{"compound": "(001) orthorhombic yttrium indium oxide surface", "system": "10.9 Å film", "method": "HISS", "remark": "doubtful: it includes the strain energy of another functional's geometry", "specific surface energy [J m⁻²]": 1.52}
{"compound": "Ti4SiBi2", "space_group": "I4/mcm", "system": "(101) surface, 6.6 Å film", "method": "r2SCAN meta-GGA", "specific surface energy [J m⁻²]": 1.47}
{"compound": "(001) orthorhombic ZrGe3 surface", "space_group": "Cmcm", "system": "11.5 Å film", "method": "PET-OMat-S (machine-learned potential)", "specific surface energy [J m⁻²]": 0.90}
{"compound": "TaSiP", "space_group": "P4/nmm", "system": "(100) surface, 8.5 Å film", "method": "HISS", "remark": "doubtful: it includes the strain energy of another functional's geometry", "specific surface energy [J m⁻²]": 2.36}
{"compound": "LaPd7As2", "space_group": "I4/mmm", "system": "(100) surface, 8.3 Å film", "method": "DFT (PBEsol)", "specific surface energy [J m⁻²]": 1.20}
{"compound": "(11-20) rhombohedral AuCrTe2 surface", "space_group": "R-3m", "system": "3.9 Å film", "method": "HSE06 hybrid DFT", "remark": "doubtful: it includes the strain energy of another functional's geometry", "specific surface energy [J m⁻²]": 0.39}
{"compound": "(110) tetragonal Al2GeSe surface", "space_group": "I-42d", "system": "4.1 Å film", "method": "DFT-LDA", "remark": "doubtful: it includes the strain energy of another functional's geometry", "specific surface energy [J m⁻²]": 0.65}
{"compound": "(110) cubic ScIrCoGa surface", "space_group": "F-43m", "system": "6.4 Å film", "method": "BEEF-vdW", "remark": "doubtful: it includes the strain energy of another functional's geometry", "specific surface energy [J m⁻²]": 1.72}
{"compound": "BaSe3", "space_group": "Cmcm", "system": "(001) surface, 11.7 Å film", "method": "r2SCAN meta-GGA", "specific surface energy [J m⁻²]": 0.23}
{"compound": "CaZnGe", "space_group": "P-62m", "system": "(10-10) surface, 11.9 Å film", "method": "DFT (PBEsol)", "specific surface energy [J m⁻²]": 1.11}
{"compound": "(101) tetragonal Ti2TaSi2 surface", "space_group": "P4/mbm", "system": "9.0 Å film", "method": "rev-vdW-DF2", "remark": "doubtful: it includes the strain energy of another functional's geometry", "specific surface energy [J m⁻²]": 2.76}
{"compound": "(010) orthorhombic BaAg5Zn2 surface", "space_group": "Immm", "system": "11.4 Å film", "method": "mBEEF", "remark": "doubtful: it includes the strain energy of another functional's geometry", "specific surface energy [J m⁻²]": 0.66}